First-principles data

| Compound | System | Functional | Remark | Ground-state partial charge on Ge from Bader analysis [e] | Atoms-in-molecules (AIM) charge on Ge with the core vacancy present and its charge counted [e] |
|---|---|---|---|---|---|
| Ge(100)-(2×1), with one H on each dimer atom | surface Ge atom (bonded to H and 2 Ge, and to O of the adsorbate; 0.1 Å above the adsorbate-free surface's top heavy atom; one of 2 alike) beside reacted O2 (inserted into a surface Ge-Ge bond), coverage 0.78 per nm² | r²SCAN on r²SCAN+rVV10 geometries | other products may be lower | 0.90 | 0.76 |